Simulation summary

Compound & System & Method & Remark & Result \\
\hline
the gas-phase dissociation SeHBr⁻ → SeBr + H⁻ & - & ωB97M-V//ωB97X-D3(BJ) & not checked against measurements & dissociation energy D_0 4.02 eV \\
N_O in amorphous In-Ga oxide (In:Ga = 3:1) & site: O, original coordination: 2 Ga (1.81, 1.99 Å) + 1 In (2.10 Å), Fermi level: CBM, reference states: ½N₂ and ½O₂ & r2SCAN & a learned potential made the glass; not checked against measurements, and a related check on crystals missed; one site in one model & energy of formation for charge state +1 4.52 eV \\